DFT-r2SCAN run on Al7Ag (space group Fmmm) finished: electron-phonon coupling strength λ = 0.465, electron mean free path (EMFP) at room temperature = 14.15 nm
DFT-PBEsol run on ordered Mo0.5W0.5 (space group Amm2) finished: electron-phonon coupling strength λ = 0.340, electron mean free path (EMFP) at room temperature = 14.65 nm